Computed values

Sb substituting for Si at the Σ5 (310)[001] symmetric tilt grain boundary in fluorite CoSi2, one solute atom per 0.89 nm²
functional: PBEsol
remark: not checked against measurements
E_seg,min (from a substitutional site in bulk CoSi2, negative if bound): -0.72 eV